Crystal & Case & Method & Minimum intra-cluster In-In bond length [Å] & Nearest-neighbor distance to a surface Ru atom [Å] & Bader net charge on the supported cluster (positive = electron-deficient) [e] & Cluster-projected net spin moment, Hirshfeld scheme [μB] & Cluster–substrate binding energy excluding the relaxation of the detached cluster (positive = bound) [eV] \\
\hline
In_3 on clean RuAl(110) & lowest-energy 3D or upright configuration & DFT (PBEsol) & 2.91 & 2.57 & 0.57 & 0.0 & 5.96 \\